Computed values

crystal & space group & theory & result \\
\hline
Cd2Na2TeO6 & C2/m & DFT (r2SCAN) & electron density of states mass 0.36 m_e; effective density of conduction states at 300 K 5.5e+18 per cm³; distance to the next conduction band 3.54 eV; hole mass 8.4 m_e; hole density of states mass 12 m_e; effective density of valence states at 300 K 1e+21 per cm³ \\
Ac2CeK3Se6 & C2/m & r2SCAN+rVV10 shifted to the HSE06 gap & refractive index at long wavelengths 2.01; electronic permittivity 4.06; refractive index at 589 nm 2.07; birefringence at long wavelengths 0.087; birefringence at 589 nm 0.099; Abbe number 27 \\